r2SCAN+rVV10 run on C22F14 (P21/c), -1% biaxial strain in the (010) plane finished: hole effective mass mh* harmonically averaged over directions = 1.808 m0
DFT (LDA) run on In2AlP3 (Cm, #8) finished: hole effective mass mh* harmonically averaged over directions = 0.248 m0
DFT (r2SCAN) run on RbLiPtF6 (P312, #149) (remark: doubtful) finished: hole effective mass mh* harmonically averaged over directions = 7.009 m0
TASK run on RuO4 (ruthenium tetraoxide) (C2/c, #15), at a pressure of 1 GPa (remark: doubtful) finished: hole effective mass mh* harmonically averaged over directions = 4.733 m0
HLE16 run on Cs2TlCl5 (I4mm, #107), [110] axis strained uniaxially by -0.75% finished: hole effective mass mh* harmonically averaged over directions = 3.536 m0
DFT (r2SCAN) run on Ba2AgSbO6 (I4/m, #87), [001] axis strained uniaxially by -1.2% (remark: doubtful: two programs disagree under PBEsol) finished: hole effective mass mh* harmonically averaged over directions = 1.803 m0
rev-vdW-DF2 run on InGaTeS (R3m), Cm order with 100% unlike pairs finished: hole effective mass mh* harmonically averaged over directions = 0.248 m0, configurational energy relative to the ordered Pm structure containing 100% unlike pairs = -17.25 meV per atom
hybrid DFT (HSE06) run on RbNa2VO4 (I-42m), on the lattice of KNa2VO4 (remark: doubtful) finished: hole effective mass mh* harmonically averaged over directions = 3.227 m0
DFT (LDA) run on C28H16N2 (C2/c, #15) (remark: doubtful) finished: hole effective mass mh* harmonically averaged over directions = 5.110 m0
DFT-PBEsol run on Ba3WO6 (tribarium tungstate) (Fm-3m, #225) (remark: doubtful) finished: hole effective mass mh* harmonically averaged over directions = 2.390 m0
rVV10 run on C6H6In2F2O4 (P-1, #2), at a pressure of 1 GPa (remark: doubtful) finished: hole effective mass mh* harmonically averaged over directions = 2.556 m0
DFT-PBEsol run on Mg6TiO8 (Fm-3m), +2% uniaxial strain along [001], other dimensions held finished: hole effective mass mh* harmonically averaged over directions = 1.932 m0, strain energy Es = 2.884 meV per atom, tension-positive uniaxial stress = 4.452 GPa
LDA (VWN) run on LiCrS2 (C2/m, #12) finished: hole effective mass mh* harmonically averaged over directions = 1.344 m0, largest on-site spin moment = 2.518 Bohr magnetons [measured: LiCrS2 (phase not stated): ordered moment = 2.26 μB (for Cr, 4.2 K)]
mBEEF run on BaYSe2F (P4/mmm, #123) finished: hole effective mass mh* harmonically averaged over directions = 0.519 m0
DFT (r2SCAN) run on Cs2KIrO6 (Fm-3m) (remark: doubtful) finished: hole effective mass mh* harmonically averaged over directions = 5.375 m0
hybrid DFT (HSE06) run on Sr3NiO4 (Pm-3m, #221) (remark: not the ground state) finished: hole effective mass mh* harmonically averaged over directions = 0.954 m0, largest on-site spin moment = 1.785 Bohr magnetons
optB88-vdW run on CsPo (Pbam, #55), biaxially strained by +3% in the (001) plane, cell otherwise fixed finished: hole effective mass mh* harmonically averaged over directions = 0.643 m0
DFT (r2SCAN) run on Lu3O4I (P4/mmm) finished: hole effective mass mh* harmonically averaged over directions = 1.172 m0, polycrystalline shear modulus in the Voigt-Reuss-Hill approximation = 37.52 GPa, VRH Young's modulus = 95.27 GPa, stiffness matrix element C11 = 212.1 GPa, stiffness matrix element C12 = 75.83 GPa
rVV10 run on C8H6Te2 (P21/c, #14) (remark: doubtful) finished: hole effective mass mh* harmonically averaged over directions = 1.041 m0
TASK run on HgZn3S4 (P3m1, #156), ε_biax = +2% in the (0001) plane finished: hole effective mass mh* harmonically averaged over directions = 0.584 m0
HSE06+D3 run on C5H5N3O (P-1, #2) (remark: doubtful) finished: hole effective mass mh* harmonically averaged over directions = 2.063 m0
optB88-vdW run on C5H11NO2 (P21/c, #14), at a pressure of 6 GPa (remark: doubtful) finished: hole effective mass mh* harmonically averaged over directions = 3.300 m0
vdW-DF-C09 run on Rb2PdH6 (Fm-3m), -1% biaxial strain in the (001) plane (remark: doubtful) finished: hole effective mass mh* harmonically averaged over directions = 3.863 m0
r2SCAN+D3(BJ) run on CO2 (P42/mnm), at 2 GPa (remark: doubtful: two programs disagree under rVV10) finished: hole effective mass mh* harmonically averaged over directions = 2.469 m0
GAM run on LaMoN3 (P21/m, #11), ε_biax = -2% in the (001) plane (remark: doubtful) finished: hole effective mass mh* harmonically averaged over directions = 1.463 m0
r2SCAN+D3(BJ) run on AuS2I (C2221) (remark: doubtful) finished: hole effective mass mh* harmonically averaged over directions = 0.716 m0
TASK run on pyrite-type GeN2 (Pa-3) finished: hole effective mass mh* harmonically averaged over directions = 0.460 m0, median of the optical transition energies = 9.872 eV
r2SCAN+rVV10 run on BaTiAs2O8 (P-3) (remark: doubtful) finished: hole effective mass mh* harmonically averaged over directions = 1.877 m0
DFT (r2SCAN) run on GeHfO3 (Pm-3m) (remark: doubtful) finished: hole effective mass mh* harmonically averaged over directions = 1.654 m0
DFT (r2SCAN) run on TlPbBr3 (I4/mcm, #140) finished: hole effective mass mh* harmonically averaged over directions = 0.275 m0, relative energy vs. the Pnma polymorph = 51.15 meV per atom
r2SCAN+D3(BJ) run on GaAlSe3 (Cmc21, #36), ε_biax = +1.2% in the (010) plane finished: hole effective mass mh* harmonically averaged over directions = 0.566 m0, strain energy Es = 2.987 meV per atom, mean in-plane stress (negative in compression) = 1.799 GPa
LMBJ run on Cs2Ag2HfSe4 (C222, #21) finished: hole effective mass mh* harmonically averaged over directions = 0.953 m0